HSE06 predicts that a defect pair of N-site F and the H interstitial (F(N)–H(i)) in wurtzite gallium nitride (in its lowest form at each charge) (remark: not checked against measurements) has a ΔE_form at ε_vol = -1.5% (hydrostatic), q = +1, E_F at VBM of 171 meV, a ΔE_form at ε_vol = +1.5% (hydrostatic), q = +1, E_F at VBM of -169 meV, a formation enthalpy change of the defect in charge state +1 with -2% equibiaxial strain in the (001) plane, Fermi energy at the valence-band edge of 339 meV, a formation enthalpy change of the defect in charge state +1 with +2% equibiaxial strain in the (001) plane, Fermi energy at the valence-band edge of -257 meV, a formation energy at -1% strain under [100] uniaxial stress relative to the unstrained crystal, charge state +1, energetically most favourable orientation, Fermi level at the valence band maximum of 40 meV and a formation energy at +1% strain under [100] uniaxial stress relative to the unstrained crystal, charge state +1, energetically most favourable orientation, Fermi level at the valence band maximum of -69 meV.